First-principles data

optB88-vdW//r2SCAN+rVV10 gives the reaction O-H* + MoO2Cl2 → O-MoO2Cl* + HCl at a full inhibitor layer of butylamine (bound by BuNH2 + OH* → C4H10N* + H2O; 3.6 per nm²), less one molecule per cell, on amorphous Al₂O₃ surface bearing 7.2 OH groups per nm² (1.11 nm² supercell) (remark: not checked against measurements; an unconfirmed saddle; one patch of a glass that a learned potential made; the slab has a lower form) a ΔE‡ relative to the separated reactants of -0.55 eV and an activation barrier from the adsorbed state of 0.69 eV.
HSE06-D3(BJ)//r2SCAN+rVV10 gives the reaction O-H* + Hf(NMe2)4 → O-Hf(NMe2)3* + HNMe2 (Hf(NMe2)4 = tetrakis(dimethylamido)hafnium) at a full inhibitor layer of HCOOH (bound by HCOOH + OH* → CHO2* + H2O; 4.1 per nm²), less one molecule per cell, on amorphous SiO₂ surface bearing 4.1 OH groups per nm² (1.45 nm² supercell) (remark: not checked against measurements; from a constrained structure, not a true saddle; one patch of a glass that a learned potential made; the slab has a lower form) a ΔE‡ relative to the separated reactants of -0.83 eV and an activation barrier from the adsorbed state of 0.16 eV.
r2SCAN+rVV10 predicts that the reaction O-H* + HfCl4 → O-HfCl3* + HCl at a full inhibitor layer of 2,2,6,6-tetramethyl-3,5-heptanedione (enol) (bound by Hthd + OH* → C11H19O2* + H2O; 1.7 per nm²) on amorphous HfO₂ surface bearing 6.7 OH groups per nm² (1.19 nm² supercell) (remark: not checked against measurements; a surface atom is drawn up, over an unknown barrier; an unconfirmed saddle; one patch of a glass that a learned potential made) has a ΔE‡ relative to the separated reactants of 0.60 eV, an activation barrier from the adsorbed state of 1.03 eV and a change in transition-state energy due to the inhibitor (inhibited − uninhibited, most favorable site on each) of 2.24 eV.
optB88-vdW//r2SCAN+rVV10 gives the reaction N-H* + Ru(tmm)(CO)3 → N-Ru(CO)3(tmm·H)* (Ru(tmm)(CO)3 = tricarbonyl(trimethylenemethane)ruthenium) at a full inhibitor layer of acetic acid (bound by AcOH + NH2* → C2H3O2* + NH3; 4.3 per nm²) on amorphous Si₃N₄ with 4.3×10¹⁴ cm⁻² NH₂ and 4.3×10¹⁴ cm⁻² NH (1.16 nm² supercell) (remark: not checked against measurements; its edge-sharing tetrahedra may be unusually reactive; one patch of a glass that a learned potential made; other bonds change too; the slab has a lower form) a ΔE‡ relative to the separated reactants of 1.88 eV, an activation barrier from the adsorbed state of 2.70 eV, a change in transition-state energy due to the inhibitor (inhibited − uninhibited, most favorable site on each) of 1.75 eV and an energy change of reaction from isolated reactants to adsorbed products of 0.75 eV.
rev-vdW-DF2//r2SCAN+rVV10 predicts that the reaction C6H6N* + H2 → aniline + H* at a full inhibitor layer of aniline (bound by aniline + OH* → C6H6N* + H2O; 4.2 per nm²) on Cu2O(100) with 5.6 bridging OH per nm² (a model of copper's native oxide) (1.43 nm² cell) (remark: r2SCAN+rVV10 missed its lab check on layers' densities and losses; a higher saddle may lie on the way; a lower path may exist) has a ΔE‡ relative to the separated reactants of 1.51 eV and a highest energy barrier from a minimum lying on the path itself of 1.46 eV.
r2SCAN+rVV10 predicts that the reaction Mo(NtBu)2(NMe2)2 → Mo(NtBu)2(NMe2)* + NMe2* (Mo(NtBu)2(NMe2)2 = bis(tert-butylimido)bis(dimethylamido)molybdenum) at a full inhibitor layer of acetic acid (bound by AcOH → C2H3O2* + ½ H2; 7.4 per nm²), less one molecule per cell, on bare W(110) (1.48 nm² cell) (remark: not checked against measurements; from a constrained structure, not a true saddle; the inhibitors move aside, over an unknown barrier) has a ΔE‡ relative to the separated reactants of 3.90 eV, an activation barrier from the adsorbed state of 4.51 eV and a change in transition-state energy due to the inhibitor (inhibited − uninhibited, most favorable site on each) of 9.34 eV.
rev-vdW-DF2//r2SCAN+rVV10 gives the reaction Si-H* + Ru(tmm)(CO)3 → Si-Ru(CO)3(tmm·H)* (Ru(tmm)(CO)3 = tricarbonyl(trimethylenemethane)ruthenium) at a full inhibitor layer of butylphosphonic acid (bound by BuPO3H2 + H* → PC4H10O3* + H2; 5.1 per nm²) on 2×1-reconstructed Si(100) with both atoms of each dimer terminated by one H apiece (1.18 nm² supercell) (remark: not checked against measurements; a surface atom is drawn up, over an unknown barrier; from a constrained structure, not a true saddle; its electronic state is in doubt; other bonds change too) a ΔE‡ relative to the separated reactants of 5.41 eV, an activation barrier from the adsorbed state of 5.80 eV and a change in transition-state energy due to the inhibitor (inhibited − uninhibited, most favorable site on each) of 4.23 eV.
optB88-vdW//r2SCAN+rVV10 gives the reaction Ru(EtCp)2 → C14H17Ru* + H* (by C-H scission, on the surface's metal atoms; Ru(EtCp)2 = bis(ethylcyclopentadienyl)ruthenium) at a full inhibitor layer of butylamine (bound by BuNH2 → C4H10N* + ½ H2; 5.6 per nm²) on bare TiN(100) slab (1.78 nm² supercell) (remark: not checked against measurements; a higher saddle may lie on the way; from a constrained structure, not a true saddle; other bonds change too) a ΔE‡ relative to the separated reactants of 2.35 eV and a change in transition-state energy due to the inhibitor (inhibited − uninhibited, most favorable site on each) of 2.14 eV.
r2SCAN+rVV10 predicts that the reaction MoO2Cl2 → MoO2Cl* + Cl* at a full inhibitor layer of butanal (bound by butanal → C4H7O* + ½ H2; 5.9 per nm²), less one molecule per cell, on bare molybdenum(110) (1.54 nm² supercell) (remark: not checked against measurements; the top may be a constrained point on the way into the layer) has a ΔE‡ relative to the separated reactants of -0.90 eV.
r2SCAN+rVV10 predicts that the reaction Hf(OtBu)4 → C16H35HfO4* + H* (by C-H scission; Hf(OtBu)4 = tetrakis(tert-butoxo)hafnium) at a full inhibitor layer of acetylacetone (enol) (bound by Hacac → C5H7O2* + ½ H2; 2.7 per nm²), less one molecule per cell, on bare copper(111) (1.48 nm² supercell) (remark: not checked against measurements; the inhibitors move aside, over an unknown barrier) has a ΔE‡ relative to the separated reactants of 0.46 eV, an activation barrier from the adsorbed state of 1.51 eV, a change in transition-state energy due to the inhibitor (inhibited − uninhibited, most favorable site on each) of 0.80 eV and an energy change of reaction from isolated reactants to adsorbed products of -0.30 eV.
r2SCAN+rVV10 predicts that the reaction O-H* + HfCl4 → O-HfCl3* + HCl at a full inhibitor layer of (dimethylamino)trimethylsilane (bound by SiMe3(NMe2) + H* → SiC3H9* + C2H7N; 3.0 per nm²) on hydroxylated m-ZrO₂(1̄11) with 4.5 × 10¹⁴ bridging OH/cm² (1.33 nm² supercell) (remark: not checked against measurements; a higher saddle may lie on the way; from a constrained structure, not a true saddle; the true top may be higher) has a ΔE‡ relative to the separated reactants of 0.69 eV, an activation barrier from the adsorbed state of 1.03 eV and a change in transition-state energy due to the inhibitor (inhibited − uninhibited, most favorable site on each) of 3.05 eV.
PBE0-D3(BJ) on r2SCAN+rVV10 geometries gives the reaction Si-O + H2O → Si-OH + H-O of one molecule with one Si-O bond in amorphous Si4O5N2 (at one 1.62 Å bond picked as typical, with the attacked Si bonded to 3 O and 1 N, and the leaving O to 2 Si at an angle of 124° to the bond) (remark: barely checked against measurements; a learned potential made the glass; probably about 0.2 eV too low, to judge by coupled cluster on molecules; the attacked bond doesn't fully break; a higher saddle may lie on the way) a reaction barrier measured from the free molecule and the empty glass of 1.40 eV and an activation energy relative to the molecule's lowest-energy state next to the bond of 1.88 eV.
r2SCAN on r2SCAN+rVV10 geometries gives the reaction Si-H + HCl → Si-Cl + H2 of one molecule with one Si-H bond in a-SiCN:H (39 at.% H, Si₃₆N₂₂C₂₈H₅₄) (cleavage of one 1.49 Å bond chosen for a low-lying transition state, between an attacked Si bonded to 1 H, 1 N and 2 C and a leaving H bonded to 1 Si) (remark: barely checked against measurements; the glass is a bond-switching model; probably about 0.2 eV too low, to judge by coupled cluster on molecules) a reaction barrier measured from the free molecule and the empty glass of 0.97 eV and an activation energy relative to the molecule's lowest-energy state next to the bond of 1.15 eV.
rev-vdW-DF2//r2SCAN+rVV10 predicts that the reaction Ru(EtCp)(NC4H4) → C11H12NRu* + H* (by C-H scission; Ru(EtCp)(NC4H4) = (ethylcyclopentadienyl)(pyrrolyl)ruthenium) at a full inhibitor layer of butanethiol (bound by BuSH → C4H9S* + ½ H2; 5.7 per nm²) on bare ruthenium(0001) (1.57 nm² supercell) (remark: not checked against measurements; from a constrained structure, not a true saddle; the inhibitors move aside, over an unknown barrier) has a ΔE‡ relative to the separated reactants of 5.32 eV, an activation barrier from the adsorbed state of 5.76 eV and a change in transition-state energy due to the inhibitor (inhibited − uninhibited, most favorable site on each) of 8.39 eV.
r2SCAN+rVV10 gives the reaction O-[C3H9Si]* + MoO2Cl2 → O-MoOCl2(O[C3H9Si])* at a full inhibitor layer of (dimethylamino)trimethylsilane (bound by SiMe3(NMe2) + H* → SiC3H9* + C2H7N; 3.9 per nm²), less one molecule per cell, on amorphous Ta2O5 with 4.7 OH per nm² (1.27 nm² cell) (remark: not checked against measurements; one patch of a glass that a learned potential made; the slab has a lower form) a ΔE‡ relative to the separated reactants of 1.20 eV, an activation barrier from the adsorbed state of 2.01 eV and an energy change of reaction from isolated reactants to adsorbed products of -0.45 eV.